- α-Fe2O3: MS2 spin moment of Fe 0.86 μB [experimental value: ordered moment 4.9 μB (hematite, for Fe, bulk)]